compound & space group & case & functional & remark & result \\
\hline
ordered V3As0.5P0.5 & #200 & - & optB88-vdW & doubtful: it includes the strain energy of another functional's geometry & energy of mixing from V3P and V3As in the Pm-3n structure 6.289 meV/atom \\
Hf2PSe2 & #166 & two-dimensional crystal, 1 ML & r²SCAN & - & density of states within about 0.2 eV of the Fermi level 0.293 states/eV per atom \\
Ba4Ag2O & #11 & - & BEEF-vdW & doubtful: it includes the strain energy of another functional's geometry & energy of formation -0.94 eV/atom \\
CdHg4Zn2Te7 & #44 & Te-site Bi (site 3 of 7), 1 in every 14 substituted & r²SCAN & - & substitution energy 1.55 eV \\
Mg14InBi & #123 & neutral In antisite on the Mg site (site 3 of 5), 32-atom supercell, elemental reference states & PET-OMAD-S (machine-learned potential) & - & defect formation energy -0.01 eV \\
Ba3CaMg2 & P4/mmm & neutral Ba vacancy (8-fold site), 24-atom cell & r²SCAN & - & mean outward shift of the defect site's first shell of neighbours -0.686 Å; largest shift of a host atom 0.689 Å \\
SrVCoP2 & #119 & (100) surface plane, d_slab = 7.6 Å & r²SCAN & - & net moment 0.38 μB/atom \\
Ru3IrCu2Al6 & #123 & neutral vacant Ru site (14-fold site), 48-atom supercell, elemental reference states & r2SCAN+rVV10 & - & defect formation energy 1.66 eV \\
Ti2SiAs3 & #115 & neutral vacant Si site, 24-atom supercell & GGA-PBEsol & - & density of states within about 0.4 eV of the Fermi level 0.366 states/eV per atom \\
TiMo3S6Se2 & Pmm2 & neutral Mo-on-Ti antisite, 48-atom cell, from the pure elements & rVV10 & - & defect formation energy 0.68 eV \\
Bi2Sb4SeTe8 & - & neutral Se antisite on the Sb site (site 3 of 4) in a sheet, 30-atom supercell & DFT-LDA & doubtful & net spin moment of the cell 0.333 μB; largest spin moment on one atom 0.054 μB \\
B3P2As & P3m1 & (11-20) surface, 9.8 Å film & HSE & - & electron affinity 4.71 eV \\